Calculated properties

## Mn$_{3}$S$_{2}$Se [I-4m2], FM ordering
revPBE results
E$_{f}$: -0.59 eV/atom

## SC16 gallium arsenide
PET-MAD-S 1.6 (machine-learned potential) results
E$_{f}$: -0.28 eV/atom
observed: GaAs (cubic, F-43m): formation enthalpy -72 kJ/mol

## tungsten ditelluride (WTe$_{2}$) [Pa-3]
WC results
remark: doubtful: it includes the strain energy of another functional's geometry
E$_{f}$: 0.40 eV/atom
observed: WTe2 (Pmn21): formation enthalpy -38 kJ/mol (single crystal, 298.15 K, fluorine combustion calorimetry)

## Pb$_{5}$Ge$_{7}$ [P3]
PET-OMAD-S (machine-learned potential) results
E$_{f}$: 0.24 eV/atom

## Cs$_{3}$ClBr$_{2}$ [P-6m2]
PBEsol+D3(BJ) results
E$_{f}$: -2.05 eV/atom

## Pb3Co10PrC [Fmm2, no. 42]
DFT-PBE results
E$_{f}$: 0.17 eV/atom

## Hf$_{2}$ZrCN$_{2}$ [Imm2]
PW91 results
E$_{f}$: -1.72 eV/atom

## YAlN$_{2}$ [R-3m]
rev-vdW-DF2 results
E$_{f}$: -1.49 eV/atom

## Ag$_{9}$InGeBi [P3m1]
DFT-PBE results
E$_{f}$: 0.05 eV/atom

## MgHfO3 [Cm]
DFT (r2SCAN) results
remark: doubtful: it includes the strain energy of another functional's geometry
E$_{f}$: -3.37 eV/atom

## Ga$_{4}$Ge$_{3}$ [C2/m]
DFT-PBE results
E$_{f}$: 0.12 eV/atom

## ThCr2Si2-type BaPd$_{2}$As$_{2}$
PET-MAD-S 1.6 (machine-learned potential) results
E$_{f}$: -0.84 eV/atom

## Y$_{6}$SiC$_{2}$Pb [P4/mmm]
PET-OMAD-S (machine-learned potential) results
E$_{f}$: -0.60 eV/atom

## Cd2HgZn3Te6 [P3m1], P3m1 order with 10% unlike pairs
MACE-MPA-0 (machine-learned potential) results
E$_{f}$: -0.43 eV/atom

## AuGaSn [I4mm]
PET-OMat-S (machine-learned potential) results
E$_{f}$: -0.06 eV/atom

## Sc5FeSb3 [P63/mcm]
DFT-PBE results
E$_{f}$: -0.67 eV/atom

## Nb2WMoS8 [Pmm2]
PBE+D3(BJ) results
E$_{f}$: -1.07 eV/atom

## HfTi$_{2}$W$_{3}$N$_{6}$ [P3m1]
SCAN results
E$_{f}$: -0.93 eV/atom

## CaZrMn4Si4 [C2/m]
DFT-PBEsol results
E$_{f}$: -0.54 eV/atom

## ordered GeZr$_{0.5}$Ti$_{0.5}$O$_{3}$ [P4mm]
WC results
remark: doubtful: it includes the strain energy of another functional's geometry
E$_{f}$: -2.27 eV/atom

## Y$_{2}$ZnP$_{2}$Br$_{2}$ [R3m]
DFT (LDA) results
E$_{f}$: -1.26 eV/atom

## ordered Ge$_{0.5}$SiSn$_{0.5}$C [P3m1]
PET-OMAD-S (machine-learned potential) results
E$_{f}$: 0.36 eV/atom

## β-K2SO4-type barium orthosilicate
vdW-DF-cx results
remark: doubtful: it includes the strain energy of another functional's geometry
E$_{f}$: -3.31 eV/atom
observed: formation enthalpy -2287.8 kJ/mol, or -3.3874 eV/atom (298 K)

## ordered MoSe$_{1.25}$Te$_{0.75}$ [Pm]
optB88-vdW results
remark: doubtful: it includes the strain energy of another functional's geometry
E$_{f}$: -0.49 eV/atom